With r²SCAN, we obtain for neutral interstitial Sr in AlPd₂ScSr (#119) (cell size N_atoms = 25) a largest shift of a host atom of 1.056 Å.
With r²SCAN, we obtain for the (101̄0) surface plane of Al₄NiPt₂ (#166) (6.0 Å thick layer) a mean distance to the nearest neighbour of 2.449 Å, a distance between the film's outermost nuclei of 5.056 Å and a shortest distance between two atoms of 2.354 Å.
With sX-LDA, we obtain for Rb₂Po₃ (#9) a calculated widest gap near the Fermi level of 0.403 eV and a calculated gap between filled and empty levels of 0.403 eV.
With r²SCAN, we obtain for Mn substituting for Co in CoNi2Cu2 (P-3m1) (1 in 7) a lattice constant a of 2.487 Å, a lattice constant c of 10.27 Å, a mean distance from the doped site to its 12 nearest neighbours of 2.507 Å and a change in volume per atom of 0.795 %.
With HSE06, we obtain for the (100) surface of Ca4PdIn (C2/c) (8.5 Å film) a calculated band gap of 0.0 eV.
With r2SCAN+D3(BJ), we obtain for a 2D sheet of Ta₂HfSe₆ (#12) (thickness 1 layer) a work function of 5.0 eV.
Calculations on Hf₇C₂N₅ (#139) with optB86b-vdW yield a density of states within about 0.4 eV of the Fermi level of 0.248 states/eV per atom.
Calculations on a neutral N-site vacancy in AgMn₃N (#115) (cell size N_atoms = 30) with r²SCAN yield a mean outward shift of the defect site's first shell of neighbours of -0.041 Å and a largest shift of a host atom of 0.051 Å.
With r²SCAN, we obtain for AlCu₃Ti₂ (#194) a lattice constant a of 4.944 Å, a lattice constant c of 7.881 Å, a density of 6.237 g/cm³, a mean distance to the nearest neighbour of 2.558 Å and a shortest distance between two atoms of 2.408 Å.
With PBEsol, we obtain for substitutional Au on the Nb site in layered NbLiO₂ (site fraction 1/8) a net spin moment of the cell of 2.002 μB and a largest spin moment on one atom of 0.302 μB.
Calculations on the (1 0 0) surface plane of Ga₂CuAsSe₂ (#36) (11.9 Å thick layer) with r2SCAN+D3(BJ)-ATM yield a surface energy of 0.4 J/m2.
In experiments on Ag2GeS3 (Cmc21), the formation enthalpy is -198 kJ/mol (298 K, EMF). Calculations on Ag₂GeS₃ (#44) with r²SCAN yield a formation energy of -0.3 eV/atom.
With mBEEF, we obtain for Ge substituting for C in ZnCN2 (C2) (1 in 8) (remark: doubtful: it includes the strain energy of another functional's geometry) a substitution energy of 3.3 eV.
With r²SCAN, we obtain for the (1 0 0) surface plane of Co₂RhHf₃ (#65) (6.7 Å thick layer) a surface energy of 1.7 J/m2.
Calculations on substitutional C on the B site in AlB2-type PuB₂ (site fraction 1/24) with r²SCAN (remark: not the ground state; doubtful: it includes the strain energy of another functional's geometry) yield a substitution energy of -0.1 eV.
Calculations on TaZr₅Hf₂N₈ (#1) with PBEsol yield a density of states within about 0.4 eV of the Fermi level of 0.272 states/eV per atom.
Calculations on the (100) surface of Sc3Pd7 (C2/m) (21.1 Å film) with HSE12s yield a work function of 3.6 eV.
Calculations on the (0 0 1) surface plane of AlTa₂ (#141) (6.5 Å thick layer) with PBEsol yield a work function of 4.6 eV.
Calculations on Ti₂N₂S (#36) with PBEsol yield a static dielectric constant of 15.
Calculations on neutral Ti on the W site in W₂Ti (#227) (Ti-rich environment, 24 atoms per supercell) with LDA (remark: doubtful: it includes the strain energy of another functional's geometry) yield a formation energy of 0.1 eV.
Calculations on Bi substituting for W (next to 6 Se) in W3MoSe3Te5 (P3m1) (1 in 9) with HSE06 yield a calculated gap between filled and empty levels of 0.000 eV.
In the lab, MgGeP2 (sphalerite, F-43m) shows a band gap of 2.0 eV. Calculations on chalcopyrite MgGeP₂ with DD-r2SCANH yield a calculated widest gap near the Fermi level of 2.213 eV and a calculated gap between filled and empty levels of 2.213 eV.
Calculations on the (1 0 0) surface plane of CaSr₆Ba₂ (#12) (6.2 Å thick layer) with LDA (remark: doubtful: it includes the strain energy of another functional's geometry) yield a surface energy of 0.6 J/m2.
With LDA, we obtain for the (1 0 0) surface plane of Ni₂SrSi (#59) (7.9 Å thick layer) (remark: doubtful: it includes the strain energy of another functional's geometry) a surface energy of 1.5 J/m2.
With r2SCAN+rVV10, we obtain for the (010) surface of LiO (Pnma) (9.8 Å film) an ionization potential of 5.5 eV.
Calculations on substitutional Fe on the Pd site in B2 InPd (site fraction 1/16) with PBEsol yield a density of states within about 0.4 eV of the Fermi level of 0.373 states/eV per atom, a spin polarisation near the Fermi level of -7.85 % and a largest spin moment on one atom of 2.177 μB.
With TPSS, we obtain for the (010) surface of SnSi6C (Cm) (5.5 Å film) (remark: doubtful: it includes the strain energy of another functional's geometry) a surface energy of 1.0 J/m2.
With LDA, we obtain for Cu₂Ag (#164) a density of states within about 0.2 eV of the Fermi level of 0.274 states/eV per atom and a mean Fermi velocity of 11.64 10⁵ m/s.
With HSE06+D3(BJ), we obtain for W₄Te₃S₅ (#6) a density of states within about 0.4 eV of the Fermi level of 0.144 states/eV per atom and an energy of mixing from WTe2 and WS2 in the Pmn21 structure of -20.58 meV/atom.
With HSE06, we obtain for a neutral Ga-site vacancy (5-fold site) in Ga₅Cu₆Hf₃ (#12) (vs. pure elements, 28 atoms/cell) (remark: doubtful: it includes the strain energy of another functional's geometry) a formation energy of 2.1 eV.
With LDA, we obtain for AgRbO₂ (#63) (remark: doubtful: it includes the strain energy of another functional's geometry) a formation energy of -0.8 eV/atom.
With HSE06, we obtain for the (1 0 0) surface plane of WCuSr₂O₆ (#87) (5.4 Å thick layer) (remark: doubtful: it includes the strain energy of another functional's geometry) a surface energy of 0.8 J/m2.